{"compound": "bare Ru(0001) versus amorphous SiO2 with 4.1 OH per nm²", "system": "initial uptake of (1-ethyl-1,4-cyclohexadiene)(ethylbenzene)ruthenium after the inhibitor butanal (100 Pa; a full layer wherever it stays), precursor at 10 Pa", "method": "transition-state theory on r2SCAN+rVV10 (no better than guessing on published processes)", "remark": "this method missed its lab check on sticking probabilities; first steps on ideal surfaces, not a film's selectivity; one patch of a glass that a learned potential made; the limits are for a further step that takes 1 s or no time; the reference surface relaxed to a lower form; the slab has a lower form; this approach missed its lab check on selectivity; uptake on Ru(0001) is rough; uptake on SiO2 is rough", "lower bound on the base-10 logarithm of the uptake rate on Ru(0001) relative to SiO2 at 150 °C": -19.5, "lower bound on the base-10 logarithm of the uptake rate on Ru(0001) relative to SiO2 at 250 °C": -16.3, "lower bound on the base-10 logarithm of the uptake rate on Ru(0001) relative to SiO2 at 350 °C": -13.6, "upper estimate of log10 of the uptake rate on Ru(0001) relative to SiO2 at 150 °C": -15.1, "upper estimate of log10 of the uptake rate on Ru(0001) relative to SiO2 at 250 °C": -9.1, "upper estimate of log10 of the uptake rate on Ru(0001) relative to SiO2 at 350 °C": -6.0}